Computed values

crystal; symmetry; system; theory; result
TiCuAl₆; Cmmm, no. 65; neutral missing Ti atom (V(Ti)), 32-atom supercell; HSE06; electronic density of states near the Fermi level (within about 0.4 eV) 0.308 states/eV per atom
Y₄SnBi₂; I4̄2d, no. 122; Al substituting for Sn (Al(Sn)), substituted fraction x = 1/4; PET-OMAD-S (machine-learned potential); substitution energy 1.2 eV
Mg₃Y₃CuSi₂; P6̄2m, no. 189; La substituting for Y (La(Y)), substituted fraction x = 1/9; r²SCAN+SOC; electronic density of states near the Fermi level (within about 0.4 eV) 0.339 states/eV per atom
LaOsGe₃; I4mm, no. 107; (100) slab, film thickness 17.7 Å; r²SCAN; E_vac − EF 4.2 eV
Ru₅Ni; R32, no. 155; (101̄0) slab, film thickness 6.6 Å; BEEF-vdW; electronic density of states near the Fermi level (within about 0.2 eV) 1.434 states/eV per atom
AgBS₂; C2/c, no. 15; -; PBEsol; "reciprocal of the direction-averaged inverse hole effective mass 0.696 m₀; shear modulus (VRH average) 16.27 GPa; Hill-averaged Young's modulus 41.96 GPa; Voigt-Reuss-Hill Poisson ratio ν_VRH 0.289; longitudinal wave velocity of the polycrystalline aggregate 3.727 km/s"
La5NO2Se4; C2/m; -; M05; calculated band gap 3.3 eV
Sr₃Fe₂GaO₉; P3̄m1, no. 164; vanadium substituting for Fe, substituted fraction x = 1/6; HSE06; "electronic density of states near the Fermi level (within about 0.4 eV) 0.073 states/eV per atom; spin polarization near the Fermi level 90.76 %; total spin magnetic moment of the cell 18 Bohr magnetons; highest spin moment of any atom 3.569 Bohr magnetons"
Fe₃Pt; I4/mmm, no. 139; (100) slab, film thickness 9.1 Å; r²SCAN; magnetic moment per atom 2.4 μB/atom
HfMoO₄; I4₁/amd, no. 141; neutral Xe at an interstitial site (Xeᵢ), 24-atom supercell; PBEsol+DMFT; "maximum long-time d-shell magnetic moment in the paramagnetic phase 1.722 Bohr magnetons; largest instantaneous d-shell moment m_inst 2.117 Bohr magnetons"
La₂Ir₄InAs₃; P4̄m2, no. 115; -; r²SCAN; electronic density of states near the Fermi level (within about 0.4 eV) 0.473 states/eV per atom
Be₂CuGaS₄; I4̄2m, no. 121; -; PBEsol; "reciprocal of the direction-averaged inverse hole effective mass 0.549 m₀; shear modulus (VRH average) 49.27 GPa; Hill-averaged Young's modulus 125.6 GPa; second-order elastic constant C11 135.1 GPa; second-order elastic constant C12 68.41 GPa; second-order elastic constant C13 71.87 GPa"
Y₂Fe₃Al; P6₃/mmc, no. 194; -; PBEsol+SOC; "electronic density of states near the Fermi level (within about 0.4 eV) 1.136 states/eV per atom; highest spin moment of any atom 1.895 Bohr magnetons; maximum absolute m_orb over all atomic sites 0.066 Bohr magnetons"
Rh₃Ga; Pmmn, no. 59; (100) slab, film thickness 8.7 Å; r²SCAN; E_vac − EF 4.8 eV
CaCd₃Zn₂N₂As₂; Pm, no. 6; -; HSE06; calculated band gap 0.0 eV
SrZn3Ga9; P-1; neutral H interstitial, 26-atom cell; GAM; electronic density of states near the Fermi level (within about 0.4 eV) 0.333 states/eV per atom